Calculated properties

- Cu2Hf4NaSi4As2Te2Cl (I4/mmm, No. 139): r²SCAN+rVV10 elastic shear modulus 34 GPa, Young's modulus (Y) 85 GPa